RuGa2 intermetallic [Fddd, #70], under an applied pressure of 4.5 GPa; revPBE0; volume: 13.8 A^3/atom
Ba2SrPbPt2O6 [Cm, #8]; DFT-PBEsol; E_form: -1.74 eV atom⁻¹
lead cadmium tin selenide PbCdSn2Se4 [P2/m, #10]; BEEF-vdW; volume: 28.3 A^3/atom
Nb11Cu intermetallic [Immm, #71]; DFT-PBEsol; volume: 17.1 A^3/atom
ZnSnO3 [R32]; DFT-r2SCAN; min. optical phonon freq. at Γ (imag. as negative): 96.09 1/cm; average lattice thermal conductivity at 300 K: 6.540 W/mK; lattice contribution to the thermal conductivity normal to the c axis at 300 K: 6.131 W/mK; c-axis component of the lattice thermal conductivity tensor at 300 K: 7.359 W/mK; isotopically pure lattice thermal conductivity κ_pure at 300 K, averaged over x, y and z: 6.615 W/mK
Ta2V intermetallic [I4/mmm, #139]; DFT-r2SCAN; volume: 16.5 A^3/atom
K2Tl2Se3S [Fmm2, #42]; DFT-r2SCAN; D_calc: 5.441 g/cm3; average nearest-neighbor distance ⟨dNN⟩: 2.843 angstrom; unit-cell parameter a: 7.083 angstrom; unit cell dimension b: 11.37 angstrom; lattice parameter c: 11.46 angstrom; Se–neighbour distance averaged over the 2 closest atoms: 2.694 angstrom
ScRuZn2 intermetallic [I4/mmm, #139]; DFT-PBEsol; min. optical phonon freq. at Γ (imag. as negative): 153.8 1/cm; ab-plane electron-phonon resistivity at 300 K: 12.24 μΩ-cm; c-axis electron-phonon resistivity at 300 K: 16.57 μΩ-cm; total EPC strength λ: 0.276; mean free path of electrons at 300 K: 9.753 nm